DFT results

Compound	Symmetry	Case	Functional	Remark	Result
InP	-	Mg dopant on an In site complexed with a Si dopant on an In site, charge 0, atom: P with 1 Si at 2.27 Å, 1 Mg at 2.58 Å and 2 In at 2.60 Å, 2.3 Å from the defect	r2SCAN	-	ground-state Bader charge of P -1.23 e; change in P Bader charge relative to the perfect crystal -0.41 e
hydroxylated α-cristobalite SiO2(101) (single silanols, 4.9 OH/nm²)	-	W atom (in Cl2H2O2W; bonded to 2 O and 2 Cl, and to 2 O of the surface) of the adsorbed product of the step O-WCl3(OH)* + H2O → O-WCl2(OH)2* + HCl (earlier: WCl5 binds at O-H and loses Cl as HCl, then H2O replaces the grafted group's Cl with OH, releasing HCl), surface coverage 0.61 nm⁻²	r2SCAN ΔSCF on r2SCAN+rVV10 geometries	not checked against measurements; the product may have lower forms; about the mean of a spin-split line; less sure for a transition metal in a compound	W 4f7/2 BE shift from W with 6 bonded F neighbors in WF6 vapor -4.79 eV; initial-state contribution to the W 4f7/2 core-level shift relative to W bonded to 6 F in gas-phase WF6 -3.19 eV; final-state relaxation contribution to the W 4f7/2 chemical shift from tungsten bonded to 6 fluorine atoms in the free WF6 molecule -1.60 eV
4H-SiC	P63mc, No. 186	Cd dopant on a Si site, 4H polytype, charge 0, spin 1, on the hexagonal site of Si, about Cs symmetry, nucleus: Si with 4 C at 1.84 to 1.89 Å, 1.84 Å from the atom with the most spin, mean of 2 alike	r2SCAN on HSE06 geometries	the isotropic part lacks core polarization	²⁹Si isotropic hyperfine coupling constant 9.19 MHz; silicon-29 dipolar hyperfine coupling constant (A∥ − A_iso)/2 -0.22 MHz
zinc-blende GaAs	F-43m	Sn on Ga's site next to interstitial H, charge 0	r2SCAN	-	average net Bader charge of 3 arsenic atoms at a distance of 2.6 Å from the defect centre -0.67 e; average net Bader charge of 3 gallium atoms at a distance of 3.0 Å from the defect centre 0.70 e; average net Bader charge of 3 arsenic atoms at a distance of 3.5 Å from the defect centre -0.65 e; Bader atomic charge at a single As site (distance to defect centre: 3.7 Å) -0.67 e; average net Bader charge of 4 gallium atoms at a distance of 4.3 Å from the defect centre 0.67 e; Bader atomic charge at a single As site (distance to defect centre: 4.7 Å) -0.67 e
zinc-blende GaSb	F-43m	vacancy of Sb next to interstitial H, in its lowest form at each charge	HSE06	not checked against measurements	relaxation volume in charge state 0 -15.9 Å³; min. slope of formation energy vs. (001) biaxial tensile strain across orientational variants of the defect, charge 0 15 meV/%; (dE_f/dε_∥)_max over orientations, (001) biaxial strain, tension positive, q = 0 155 meV/%; strain derivative of the defect formation energy for uniaxial stress along [110] (tensile strain positive), charge state 0, minimum over defect orientations -7 meV/%; strain derivative of the defect formation energy for uniaxial stress along [110] (tensile strain positive), charge state 0, maximum over defect orientations 143 meV/%
reaction Ir(hfac)(CO)2* + H* → Ir(CO)2* + Hhfac* on Ir(100)	-	Hhfac: hexafluoroacetylacetone (enol), hfac: hexafluoroacetylacetonate	rev-vdW-DF2	this method missed its lab check; the saddle is only one stage's, and another may be higher; the barrier may be too low, as DFT didn't follow the whole path; DFT didn't follow the whole path	reaction barrier referenced to the separately adsorbed reactants 0.91 eV
amorphous oxide of Ga and Zn in the atomic ratio 1:1	-	Zn atom (bonded to 4 O; to 3 O without the defect; 2.95 Å from the defect) at an O vacancy holding one H (charge +1; as H on metal; the missing O was bonded to 2 Ga and 1 Zn; nearest metals Ga at 1.8 Å, Ga at 2.7 Å, Zn at 3.0 Å, Zn at 3.5 Å and Ga at 3.6 Å)	LAK on r2SCAN geometries	such values missed their lab check; a learned potential made the glass	⁶⁷Zn NMR quadrupolar coupling parameter C_Q -28.3 MHz
MgO	-	Li dopant on a Mg site complexed with an O vacancy, charge 0, spin 1/2, about C4v symmetry, nucleus: O with 5 Mg at 2.06 to 2.10 Å and 1 Li at 2.15 Å, 4.78 Å from the atom with the most spin, mean of 4 alike	HSE06	-	isotropic part of the ¹⁷O hyperfine tensor -10.6 MHz; axial component of the ¹⁷O hyperfine tensor, (A∥ − A_iso)/2 -2.12 MHz; ¹⁷O quadrupolar coupling constant C_Q -0.51 MHz; EFG asymmetry parameter η 0.51; local spin population from Voronoi analysis 0.013 electrons; local s-channel spin population (PAW-sphere projection) 0.001 electrons
AlRh	Pm-3m, No. 221	Cr diffusion via vacancies, Rh sublattice, paired with V_Rh, rich limits at the elemental references or the onset of spontaneous vacancy formation, other compounds not considered	optB86b-vdW on r2SCAN geometries	the same calculation in r2SCAN missed its lab check; an upper bound; diffusion in real samples may be far faster	activation energy of diffusion with equilibrium vacancies, Rh-rich 5.03 eV; activation energy of diffusion with equilibrium vacancies, Al-rich 3.30 eV
reactant-side complex (gas-phase protolysis, TaClF4 + HCl → TaCl2F3 + HF)	-	2S+1 = 1	r2SCAN-D4//ωB97X-D3(BJ)	not checked against measurements	ΔH(298 K) relative to separated reactants -28.0 kJ/mol
one Bi atom on substrate-free monolayer 1H-WS2 with an isolated O_S point defect in the top S sublayer	-	-	HSE06+rVV10 on r2SCAN+rVV10 geometries	not checked against measurements; assumes that the spin changes freely	ΔE‡ for downward passage through the sheet, relative to the landing site on the upper face 8.26 eV; energy barrier for penetration through the sheet from below, measured from the landing site 8.14 eV
ZrHBr3* + H* → ZrBr3* + H2* on Al-terminated D0₂₃-ZrAl3(110)	-	-	RPBE//rev-vdW-DF2	this method puts whole depositions too far uphill	reaction energy E_rxn, non-interacting separate adsorbates 0.85 eV